Computed values

We ran BLYP on NbSe3 in P21/m (remark: it relaxed far from the starting structure) and found that its unit cell dimension a is 18.787 Å, its b-axis lattice constant is 3.598 Å, its c is 20.469 Å and its beta is 130.72 °.

When Lu2O3 in Ia-3 is calculated with RPBE, the formation energy is -3.3 eV/atom. In the lab, Lu2O3 (Ia-3) shows a formation enthalpy of -1878.2 kJ/mol (cubic, 298 K).